Simulation summary

θ-Al₂O₃, H-H pair (Hᵢ–Hᵢ), charge -1, spin 1/2, about C1 symmetry, nucleus: O with 3 Al at 1.76 to 1.86 Å, 2.34 Å from the atom with the most spin | hybrid DFT (HSE06) (remark: this charge is never the stable one) | oxygen-17 hyperfine interaction tensor eigenvalue closest to zero: -23.9 MHz | ¹⁷O principal hyperfine coupling constant (middle by magnitude): -23.9 MHz | ¹⁷O principal hyperfine coupling constant (largest in magnitude): -45.6 MHz | core spin-polarisation contribution to A_iso(¹⁷O): 5.35 MHz
baddeleyite-type HfO₂, C-Ca pair (C(O)–Ca(Hf)), charge -1, spin 1/2, on the O site with 3 Hf at a mean 2.08 Å, about C1 symmetry, nucleus: O with 3 Hf at 2.04 to 2.14 Å, 2.72 Å from the atom with the most spin | hybrid DFT (HSE06) | oxygen-17 hyperfine interaction tensor eigenvalue closest to zero: -5.32 MHz | ¹⁷O principal hyperfine coupling constant (middle by magnitude): -5.69 MHz | ¹⁷O principal hyperfine coupling constant (largest in magnitude): -17.9 MHz | core spin-polarisation contribution to A_iso(¹⁷O): 3.17 MHz